* (100) tetragonal Sr$_{5}$Cu$_{2}$O$_{8}$ surface (I4/mmm), top layer Sr$_{2}$O$_{2}$, then Sr$_{2}$O$_{2}$, from the bulk band edges: DFT-r2SCAN electron affinity 2.74 eV
* triclinic Ni$_{3}$Mo$_{2}$O$_{8}$(SeO$_{3}$) (P$\bar{1}$), (001) face, top layer O, then 2 O, from the bulk band edges: r2SCAN+U electron affinity 4.58 eV
* (001) monoclinic K$_{3}$Ta$_{2}$S$_{11}$ surface (C2/c), top layer S (out of KS$_{2}$), then KS (out of KS$_{2}$) and K, from the bulk band edges: r2SCAN+rVV10 electron affinity 2.97 eV
* (010) orthorhombic VP$_{2}$O$_{7}$ surface (Fdd2), top layer O, then P, from the bulk band edges: DFT-HSE06 electron affinity 5.02 eV
* Ca5P3F (P63/mcm), (10-10) surface, ending in P over Ca, from the bulk band edges: DFT-HSE06 electron affinity 2.78 eV
* BaCuTeF (P4/nmm), (101) surface, ending in Te over CuF, from the bulk band edges: DFT-HSE06 electron affinity 2.55 eV
* (010) monoclinic C$_{12}$H$_{10}$N$_{2}$O$_{4}$SZn surface (C2/c), top layer 2 O, then S, 2 O, a half-occupied layer of H, Zn, C$_{2}$H$_{2}$, C$_{2}$N$_{2}$ and C$_{4}$H$_{2}$, from the bulk band edges: r2SCAN+rVV10 electron affinity 6.16 eV
* (0001) rhombohedral LiRuF$_{6}$ surface (R$\bar{3}$), top layer a half-occupied layer of Li, then 3 F, from the bulk band edges: DFT-HSE06 electron affinity 7.26 eV